DFT results

When MeOH adsorbed on bare Si(100), with buckled dimers (p(2×2)) (molecular adsorption, coverage 0.85 nm⁻²) is calculated with rev-vdW-DF2//r2SCAN+rVV10 (remark: the same calculation in r2SCAN+rVV10 missed its lab check), the adsorption energy E_ads (negative = exothermic) is -1.04 eV.

When Si2H6/a-HfO2 with 6.7 surface OH groups per nm² (molecular adsorption, coverage 0.84 nm⁻²) is calculated with ωB97M-V//r2SCAN+rVV10 (remark: not checked against measurements; one small patch, and a learned potential made the glass), the adsorption energy E_ads (negative = exothermic) is -0.68 eV.

When Ge(100)-(2×1) with one H on each dimer atom and adsorbed SiH2Cl2 (molecular adsorption, coverage 0.78 nm⁻²) is calculated with RPBE-D3//r2SCAN+rVV10 (remark: not checked against measurements), the adsorption energy E_ads (negative = exothermic) is -0.27 eV.

When PCl3 adsorbed on fluorinated α-Al2O3(0001), with 15.3 bridging F per nm² (coverage 0.73 per nm², intact) is calculated with r2SCAN+rVV10 (remark: not checked against measurements), the adsorption energy E_ads (negative = exothermic) is -0.31 eV.

We ran rev-vdW-DF2 on MoO2Br2 adsorbed on Mo(110) already carrying 8.0 O adatoms per square nanometre (surface cell area 1.12 nm²) (remark: this method missed its lab check on clean surfaces; the layer rearranges into a higher form than its reference, and a lower one may exist; it may split as it lands) and found that its E_ads (negative if bound) is -3.84 eV and its ΔΔE_ads vs. clean surface (positive = weaker binding) is 1.60 eV.

We ran RPBE-D3//r2SCAN+rVV10 on MoF6 on an amorphous Si2N2O substrate functionalized with NH2 (1.7/nm²), OH (3.4/nm²) and NH (3.4/nm²) (molecular adsorption, coverage 0.85 nm⁻²) (remark: not checked against measurements; one small patch, and a learned potential made the glass; the surface is metastable, as it has a lower form) and found that its adsorption energy E_ads (negative = exothermic) is -0.29 eV.

We ran rev-vdW-DF2//r2SCAN+rVV10 on Ti(NMe2)4 adsorbed on amorphous Si3N4 with 4.3 NH2 and 4.3 NH per nm² (molecular adsorption, coverage 0.86 nm⁻²) (remark: not checked against measurements; partly dissociated, with a bond stretched by over 18%; one small patch, and a learned potential made the glass; the surface is metastable, as it has a lower form; a bond of the surface opens) and found that its adsorption energy E_ads (negative = exothermic) is -1.04 eV.

When imidazole adsorbed on hydroxylated monoclinic ZrO2(-111), with 4.5 bridging OH per nm² (molecular adsorption, coverage 0.75 nm⁻²) is calculated with r2SCAN+rVV10 (remark: not checked against measurements), the adsorption energy E_ads (negative = exothermic) is -1.33 eV.

We ran RPBE on C2H2 adsorbed on Ru(0001)-(2×2)-O with 0.25 ML O in hcp hollows (molecular adsorption, coverage 0.99 nm⁻²) (remark: not checked against measurements) and found that its adsorption energy E_ads (negative = exothermic) is -1.87 eV.

When HNMe2 adsorbed on amorphous SiO2 with 4.1 OH per nm² (coverage 0.69 per nm², intact) is calculated with CCSD(T)-corrected RPA+rSE//r2SCAN+rVV10 (remark: this method missed its lab check; one small patch, and a learned potential made the glass; the surface is metastable, as it has a lower form; at best metastable, as a reacted form is lower in r2SCAN+rVV10), the adsorption energy E_ads (negative = exothermic) is -0.87 eV.

We ran HSE06-D3//r2SCAN+rVV10 on pyridine adsorbed on hydroxylated bixbyite In2O3(111), with 3.4 bridging OH per nm² (molecular adsorption, coverage 0.56 nm⁻²) (remark: not checked against measurements) and found that its adsorption energy E_ads (negative = exothermic) is -1.17 eV.

When MoO2Cl2 adsorbed on hydroxylated wurtzite ZnO(0001), with 5.6 bridging OH per nm² (coverage 0.92 per nm², intact) is calculated with ωB97M-V//r2SCAN+rVV10 (remark: not checked against measurements; partly dissociated, with a bond stretched by over 18%; the slab has an unscreened polarization field; a bond of the surface opens), the adsorption energy E_ads (negative = exothermic) is -3.56 eV.

We ran r2SCAN+rVV10 on Ta(OMe)5 adsorbed on bare Cu(111) (molecular adsorption, coverage 0.67 nm⁻²) (remark: this method missed its lab check; counts from the monomer, though the vapour can be largely dimers) and found that its adsorption energy E_ads (negative = exothermic) is -1.52 eV.

We ran optB88-vdW//rev-vdW-DF2 on BH2Cl adsorbed on the Ir(111) surface (remark: the same calculation in rev-vdW-DF2 missed its lab check) and found that its E_ads (negative if bound) is -1.91 eV and its formation energy (gas-phase references: BH3, HCl, H2) is -2.87 eV.

When O2 adsorbed on diamond(100)-(2×1), with one H on each dimer atom (coverage 0.99 per nm², intact) is calculated with RPBE-D3//r2SCAN+rVV10 (remark: not checked against measurements), the adsorption energy E_ads (negative = exothermic) is -0.10 eV.

When hexafluoroacetylacetone (enol) adsorbed on bare bixbyite Y2O3(111) (molecular adsorption, coverage 0.52 nm⁻²) is calculated with HSE06-D3//r2SCAN+rVV10 (remark: not checked against measurements; at best metastable, as a reacted form is lower in r2SCAN+rVV10), the adsorption energy E_ads (negative = exothermic) is -3.21 eV.

When MoF6 adsorbed on bare cubic TaN(100), distorted (coverage 0.65 per nm², intact) is calculated with vdW-DF2 (remark: the same calculation in r2SCAN+rVV10 missed its lab check; the clean slab has a lower form in this method; the thin slab distorts; the surface is metastable, as it has a lower form; at best metastable, as a reacted form is lower in r2SCAN+rVV10), the adsorption energy E_ads (negative = exothermic) is -4.65 eV.

When SiMe2(NMe2)2 adsorbed on amorphous InGaZnO4 with 6.9 OH per nm² (coverage 0.86 per nm², intact) is calculated with rev-vdW-DF2//r2SCAN+rVV10 (remark: not checked against measurements; one small patch, and a learned potential made the glass; the surface is metastable, as it has a lower form; a bond of the surface opens), the adsorption energy E_ads (negative = exothermic) is -1.20 eV.

When C2H4 on the Al/Ni-terminated (110) surface of NiAl is calculated with RPBE//rev-vdW-DF2 (remark: the same calculation in rev-vdW-DF2 missed its lab check), the E_ads (negative if bound) is 0.11 eV and the formation energy ΔEf with respect to gaseous CH4 and H2 is 2.53 eV.

When Co(acac)2 adsorbed on Si-terminated CoSi2(111) (acac: acetylacetonate) is calculated with optB88-vdW//rev-vdW-DF2 (remark: the same calculation in rev-vdW-DF2 missed its lab check), the E_ads (negative if bound) is -1.99 eV and the E_form using solid Co and CH4, H2O and H2 gases as references is 8.96 eV.

We ran rev-vdW-DF2//r2SCAN+rVV10 on tBuCOOH adsorbed on hydroxylated anatase TiO2(001), with 4.7 terminal OH per nm² (molecular adsorption, coverage 0.78 nm⁻²) (remark: not checked against measurements; the real surface's reconstruction is left out) and found that its adsorption energy E_ads (negative = exothermic) is -0.94 eV.

We ran RPBE//rev-vdW-DF2 on CH2NH* on NiSi(010) (Ni/Si termination, cell with b < a < c) (remark: the same calculation in rev-vdW-DF2 missed its lab check) and found that its E_ads (negative if bound) is -1.71 eV and its formation energy (gas-phase references: CH4, NH3, H2) is 0.75 eV.